Calculated properties

| compound | symmetry | theory | result |
|---|---|---|---|
| Hf3Ag2 | I4/mmm | r²SCAN | electrons per atom (filled shells, Hf 5d) 3.1; band centre from the Fermi level (filled shells, Hf 5d) -1.57 eV; electrons per atom (filled shells, Ag 4d) 9.7; band centre from the Fermi level (filled shells, Ag 4d) -5.49 eV |
| Na₅Cu₃HAs₄O₁₆ | P1̄ | r2SCAN+U | electrons per atom (filled shells, Cu 3d) 9.2; band centre from the valence band top (filled shells, Cu 3d) -3.12 eV; electrons per atom (filled shells, H 1s) 0.4; band centre from the valence band top (filled shells, H 1s) -7.21 eV; electrons per atom (filled shells, As 4s) 0.5; band centre from the valence band top (filled shells, As 4s) -8.58 eV |
| La₂HgO₄ | C2/m | r²SCAN | electrons per atom (filled shells, O 2p) 4.8; band centre from the valence band top (filled shells, O 2p) -1.39 eV |
| Li₂Cr₂TiS₆ | C2/m | r²SCAN | electrons per atom (filled shells, Cr 3d) 4.7; band centre from the valence band top (filled shells, Cr 3d) -2.17 eV; electrons per atom (filled shells, Ti 3d) 2.5; electrons per atom (filled shells, S 3p) 4.8; band centre from the valence band top (filled shells, S 3p) -2.86 eV |
| Fe₂TiO₄ | C2/c | r2SCAN+U | electrons per atom (filled shells, Fe 3d) 6.2; band centre from the valence band top (filled shells, Fe 3d) -3.76 eV; electrons per atom (filled shells, Ti 3d) 1.9; band centre from the valence band top (filled shells, Ti 3d) -5.17 eV; electrons per atom (filled shells, O 2p) 5.1; band centre from the valence band top (filled shells, O 2p) -4.57 eV |
| C₁₉H₁₅NO₅ | P1̄ | r2SCAN+rVV10 | electrons per atom (filled shells, N 2p) 3.2; band centre from the valence band top (filled shells, N 2p) -6.46 eV |
| CsMgCl₃·6H₂O | C2/c | r²SCAN | electrons per atom (filled shells, Cs 5p) 6.0; band centre from the valence band top (filled shells, Cs 5p) -5.55 eV; electrons per atom (filled shells, O 2p) 5.1; band centre from the valence band top (filled shells, O 2p) -3.72 eV; electrons per atom (filled shells, H 1s) 0.4; band centre from the valence band top (filled shells, H 1s) -6.52 eV |
| SrMgAu₄Sn₂ | R3̄m | r²SCAN | electrons per atom (filled shells, Au 5d) 9.7; band centre from the Fermi level (filled shells, Au 5d) -4.91 eV; electrons per atom (filled shells, Sn 5s) 1.7; band centre from the Fermi level (filled shells, Sn 5s) -7.42 eV; electrons per atom (filled shells, Sn 5p) 3.2; band centre from the Fermi level (filled shells, Sn 5p) -3.29 eV |
| BaAg3Zn | P63/mmc | r²SCAN | electrons per atom (filled shells, Ba 5p) 6.0; band centre from the Fermi level (filled shells, Ba 5p) -13.94 eV; electrons per atom (filled shells, Ag 4d) 9.9; band centre from the Fermi level (filled shells, Ag 4d) -4.93 eV; electrons per atom (filled shells, Zn 3d) 10; band centre from the Fermi level (filled shells, Zn 3d) -7.45 eV |
| Y12Fe6Bi | Im-3 | r²SCAN | electrons per atom (filled shells, Bi 6p) 3.9; band centre from the Fermi level (filled shells, Bi 6p) -3.05 eV |
| KAgCrBr₆ | P312 | r2SCAN+U+rVV10 | electrons per atom (filled shells, Br 4p) 5.4; band centre from the Fermi level (filled shells, Br 4p) -2.25 eV |
| ScFe₂GeC | Cmcm | r²SCAN | electrons per atom (filled shells, Ge 4p) 3.2; band centre from the Fermi level (filled shells, Ge 4p) -4.04 eV; electrons per atom (filled shells, C 2p) 3.4; band centre from the Fermi level (filled shells, C 2p) -3.99 eV |
| Sc₄Ge₂C | I4/mmm | r²SCAN | electrons per atom (filled shells, C 2p) 3.5; band centre from the Fermi level (filled shells, C 2p) -2.96 eV |
| PbUTaS6 | P-31c | r2SCAN+rVV10 | electrons per atom (filled shells, Ta 5d) 3.5; electrons per atom (filled shells, S 3p) 4.5; band centre from the valence band top (filled shells, S 3p) -2.84 eV |
| Mo2Mn5SiB2 | P4/mbm | r²SCAN | electrons per atom (filled shells, B 2p) 2.7; band centre from the Fermi level (filled shells, B 2p) -4.17 eV |
| Y2NiTiO6 | R3 | r2SCAN+U | electrons per atom (filled shells, O 2p) 5.0; band centre from the valence band top (filled shells, O 2p) -2.37 eV |